Calculated properties

According to HSE06 on r2SCAN geometries, a Zn atom (bonded to 4 O; 2.98 Å from the defect) at an O vacancy holding one H (charge +1; as H on metal; the missing O was bonded to 2 In and 1 Ga; nearest metals In at 2.1 Å, In at 2.4 Å, Zn at 2.6 Å, Ga at 2.7 Å and Zn at 3.1 Å) in amorphous indium gallium zinc oxide with an atomic ratio of In:Ga:Zn = 2:1:1 (remark: such values missed their lab check; a learned potential made the glass) has a quadrupole coupling C_Q of ⁶⁷Zn of 26.3 MHz.

According to HSE06 ΔSCF on r2SCAN+rVV10 geometries, a Si atom (bonded to 4 F) of intact adsorbed SiF4 on bare AlN (10-10) substrate (adsorbate coverage of 1.08 per nm²) (remark: not checked against measurements; at best metastable, as a reacted form is lower; less sure, as electrons probably drifted into a level that the hole pulls down) has a core-level Si 2p3/2 binding-energy shift (relative to Si bonded to 4 F in gaseous SiF4) of -0.12 eV.

According to HSE06, the point defect In_i in polar orthorhombic HfO2 (space group Pca21) (in the lowest-energy configuration along its migration path) (remark: a rival form or path lies close; not checked against measurements) has a relaxation volume (charge +1, Fermi level at the valence band top) of 20.4 Å³ and a relaxation volume (charge +1, Fermi level at the conduction band bottom) of 21.8 Å³.

According to ωB97M-V//ωB97X-D3(BJ), gaseous MoHF (name: fluorohydridomolybdenum) has a change in the cation's energy on relaxing from the neutral's geometry of -0.11 eV and a change in the anion's energy on relaxing from the neutral's geometry of -0.50 eV.

At the CCSD(T)//PBE0-D3(BJ) level, the gas-phase reaction AlH3(NHMe2) → AlH3 + HNMe2 shows a bond dissociation enthalpy at 298 K of 136.2 kJ/mol.

According to r²SCAN, the point defect Ni_i in α-Al2O3 (charge state +2, 2 unpaired electrons) has a distance from Ni to O (the 6 nearest O) of 1.97 Å, a stretching force constant between Ni and O (the 6 nearest O) of 8.1 eV/Å², a distance from Ni to Al (the 2 nearest Al) of 2.24 Å and a stretching force constant between Ni and Al (the 2 nearest Al) of 9.6 eV/Å².

At the ωB97M-V//PBE0-D3(BJ) in PySCF level, the gas-phase reaction Sc(SiH3)Cl2 → ScCl2 + SiH3 (remark: not checked against measurements) shows a bond dissociation enthalpy at 298 K of 220.9 kJ/mol.

At the B2GP-PLYP-D3(BJ)//ωB97X-D3(BJ) level, the gas-phase dissociation C5F12 → n-C4F9 + CF3 (parent molecule: perfluoropentane) (remark: not checked against measurements) shows a bond dissociation energy at 0 K of 3.73 eV.

According to HSE06, the N_C–As_C center in C (space group Fd-3m) (lowest-energy configuration for each charge state) has a relaxation volume (charge +1, Fermi level at the valence band top) of 12.3 Å³, a relaxation volume (charge +1, Fermi level at the conduction band bottom) of 13.1 Å³, a slope of the formation energy with tensile biaxial strain in the (001) plane (charge +1, Fermi level at the valence band top, minimum over orientations) of -681 meV/%, a slope of the formation energy with tensile biaxial strain in the (001) plane (charge +1, Fermi level at the valence band top, maximum over orientations) of -539 meV/%, a slope of the formation energy with tensile strain under uniaxial stress along [110] (charge +1, Fermi level at the valence band top, minimum over orientations) of -430 meV/% and a slope of the formation energy with tensile strain under uniaxial stress along [110] (charge +1, Fermi level at the valence band top, maximum over orientations) of -244 meV/%.

According to a collision-limit estimate on CCSD(T)//PBE0-D3(BJ), the gas-phase reaction WCl5(SH) → WCl5 + SH (remark: not checked against measurements; spin-orbit coupling is treated only roughly) has a log10 of an upper bound on the high-pressure rate constant in s⁻¹ (200 °C) of 2.8, a log10 of an upper bound on the high-pressure rate constant in s⁻¹ (300 °C) of 5.4 and a log10 of an upper bound on the high-pressure rate constant in s⁻¹ (400 °C) of 7.2.

According to r2SCAN+SOC + a Boltzmann size-effect model, L10 PtCd (single-crystalline, specularity parameter p = 0, average over crystal orientations) (remark: not checked against measurements; its bulk resistivity comes from a calculation that missed its lab check) has a thin-film resistivity at 295 K (5 nm thick) of 14.7 μΩ cm, a thin-film resistivity at 295 K (10 nm thick) of 9.98 μΩ cm, a thin-film resistivity at 295 K (20 nm thick) of 7.33 μΩ cm and a thin-film resistivity at 295 K (50 nm thick) of 5.56 μΩ cm.

At the transition-state theory on optB88-vdW//r2SCAN+rVV10 level, bis(ethylcyclopentadienyl)ruthenium adsorbed on a full inhibitor layer of aniline (bound by aniline → C6H6N* + ½ H2; 2.6 per nm²) on pristine Mo(110) (supercell area of 1.54 nm²) (remark: not checked against measurements; with estimated vibrations) shows a Arrhenius activation energy of molecular desorption (250 °C) of 0.78 eV, a log10 of the rate constant of molecular desorption in s⁻¹ (150 °C) of 8.9, a log10 of the rate constant of molecular desorption in s⁻¹ (250 °C) of 10.7 and a log10 of the rate constant of molecular desorption in s⁻¹ (350 °C) of 11.9.

At the r²SCAN level, a Ga atom (bonded to 4 O; to 5 O without the defect; 2.36 Å from the defect) at an O vacancy holding one H (charge +1; as H on metal; the missing O was bonded to 1 In and 3 Ga; nearest metals Ga at 2.0 Å, In at 2.3 Å, Ga at 2.4 Å, Ga at 2.9 Å and In at 3.6 Å) in amorphous In-Ga-O with In:Ga = 1:5 (remark: not checked against measurements; a learned potential made the glass; without the cell's charged background, about 0.2 eV higher per unit of positive charge; with the core hole its sign may differ) shows an initial-state Ga 1s binding-energy shift (relative to its element's mean in the defect-free film) of 0.40 eV and an initial-state Ga 1s binding-energy shift (relative to the same atom without the defect) of 0.26 eV.

At the rev-vdW-DF2 level, an ordered monolayer of the thiol C12H10S (R-SH → RS* + H*, R = biphenyl-4-yl, H* on a surface anion) on bare anatase TiO2(101) (2.58 molecules per nm², 1 per cell) (remark: this kind of calculation missed its lab check) shows a monolayer thickness (from the uncoated surface's top atom to the molecules', not counting H) of 6.1 Å.

At the transition-state theory on rev-vdW-DF2//r2SCAN+rVV10 (no better than guessing on published processes) level, the initial uptake of MoCl5 after the inhibitor aniline (100 Pa; a full layer wherever it stays) on bare Mo(110) vs. AlN(0001) with θ(NH2) = 0.75 and θ(NH3) = 0.25 per top Al atom (at 10 Pa precursor) (remark: this method missed its lab check on sticking probabilities; first steps on ideal surfaces, not a film's selectivity; this approach missed its lab check on selectivity; uptake on AlN may be too low) shows a log10 of the uptake rate on Mo(110) over that on AlN (400 °C) of 1.3 and a log10 of the uptake rate on Mo(110) over that on AlN (550 °C) of 1.1.

According to PBEsol ΔSCF on r2SCAN geometries, an O atom (bonded to 3 Hf at 2.04 to 2.12 Å; 2.8 Å from the defect's centre; 4.5 Å into the monoclinic HfO2(010) from the electrode's outer plane) at Cl on O's site (2.1 Å into the monoclinic HfO2(010) from the electrode's outer plane) in a stack of W(110)/m-HfO2(010)/W(110) stack with 5.6 extra O atoms per nm² (remark: atoms' shifts narrowly missed their lab check; one small model of the interface; includes a wider rearrangement of the stack; atoms move off their sites; the oxide's binding energies are probably too high) has a core-level O 1s binding energy (from the Fermi level, calibrated to one measured line) of 531.08 eV.

At the transition-state theory on r2SCAN+rVV10 level, MoCl5 adsorbed on a full inhibitor layer of butanethiol (bound by BuSH + OH* → C4H9S* + H2O; 4.1 per nm²) on amorphous MoO3 with 4.1 OH per nm² (a model of molybdenum's native oxide) (1.46 nm² cell) (remark: not checked against measurements; one patch of a glass that a learned potential made; with estimated vibrations) shows a Arrhenius activation energy of molecular desorption (400 °C) of 0.59 eV, a log10 of the prefactor of molecular desorption in s⁻¹ (400 °C) of 16.5, a log10 of the rate constant of molecular desorption in s⁻¹ (250 °C) of 10.8, a log10 of the rate constant of molecular desorption in s⁻¹ (400 °C) of 12.1 and a log10 of the rate constant of molecular desorption in s⁻¹ (550 °C) of 12.9.

At the B2GP-PLYP-D3(BJ)//ωB97X-D3(BJ) level, dissociative electron ionisation of an isolated TiF3(NH2) molecule into TiF2(NH2)⁺, atomic fluorine and 2 outgoing electrons (remark: not checked against measurements) shows a thermochemical threshold energy at 0 K of 13.83 eV.

At the optB88-vdW//rev-vdW-DF2 level, Al(acac) adsorbed on Al/Ni-terminated NiAl(110) (acac: acetylacetonate) (remark: the same calculation in rev-vdW-DF2 missed its lab check) shows a formation energy (against Al(s), CH4(g), H2O(g) and H2(g)) of 2.39 eV.

According to r2SCAN+SOC, Pt2NiGe (space group Fmmm) (r2SCAN structure, axes a < b < c) has a ballistic conductance per area (across the (001) plane) of 0.125 ×10¹⁵ S/m², a ballistic conductance per area (across the (100) plane) of 0.105 ×10¹⁵ S/m², a ballistic conductance per area (across the (010) plane) of 0.123 ×10¹⁵ S/m², a ballistic conductance per area (across the (110) plane) of 0.126 ×10¹⁵ S/m², a ballistic conductance per area (across the (101) plane) of 0.121 ×10¹⁵ S/m² and a ballistic conductance per area (across the (011) plane) of 0.129 ×10¹⁵ S/m².

According to r²SCAN, an O atom (bonded to 1 In and 2 Zn; 3.20 Å from the defect) at interstitial H (charge -1; as a hydroxyl; nearest metals Zn at 2.4 Å, Ga at 2.5 Å, Zn at 2.6 Å, In at 2.8 Å and In at 3.0 Å) in amorphous indium gallium zinc oxide with an atomic ratio of In:Ga:Zn = 5:1:6 (remark: not checked against measurements; a learned potential made the glass; it may ionize in a larger cell; metals trap two of the electrons, and in HSE06 such forms are almost never as stable as charge +1; without the cell's charged background, about 0.2 eV higher per unit of positive charge; with the core hole its sign may differ) has an initial-state O 1s binding-energy shift (relative to its element's mean in the defect-free film) of -0.23 eV and an initial-state O 1s binding-energy shift (relative to the same atom without the defect) of -0.10 eV.

At the LDA level, cation-deficient rocksalt Zn0.67Mg0.33O with 8.33% Y and 4.17% compensating vacancies on the cation sublattice (zero stress, one Zn26Mg16Y4O48 special quasirandom structure (SQS)) (remark: the same calculation in r2SCAN+rVV10 missed its lab check) shows an energy relative to the wurtzite phase of -19.6 meV per formula unit.

At the r2SCAN-D4//ωB97X-D3(BJ) level, the reactant-side complex along the gas-phase abstraction path from SnCl2 + SiH3 to SnCl + SiH3Cl (doublet state) (remark: not checked against measurements) shows an enthalpy at 298 K relative to the separated reactants of -84.6 kJ/mol.

At the HSE06 level, a Ge vacancy near the interface of coherently strained Si0.5Ge0.5 on a Si(001) substrate (Si0.5Ge0.5 side of interface 1, d = 2.1 Å, NN = 2 Ge + 2 Si) (remark: one site in one model; this method missed its lab check) shows a transition level above valence band of Si (-1/-2) of 0.96 eV and a transition level below conduction band of Si (-1/-2) of 0.17 eV.